Crystal	Space group	Functional	Remark	Result
RbAlO2	I-42d	the RPA on formation and cohesion (on PBEsol's orbitals)	-	E_f (RPA) -2.81 eV atom⁻¹; atomisation energy per atom within the random phase approximation (RPA) 5.00 eV atom⁻¹
half-Heusler TiNiSn	F-43m	the RPA on formation and cohesion (on PBEsol's orbitals)	from hcp Ti and white Sn	E_f (RPA) -0.59 eV atom⁻¹
Heusler Ru2NbAl	-	the RPA on formation and cohesion (on PBE's orbitals)	-	E_f (RPA) -0.68 eV atom⁻¹; atomisation energy per atom within the random phase approximation (RPA) 6.46 eV atom⁻¹
VCoSi	Pnma	the RPA on formation and cohesion (on PBEsol's orbitals)	from ferromagnetic hcp Co	E_f (RPA) -0.55 eV atom⁻¹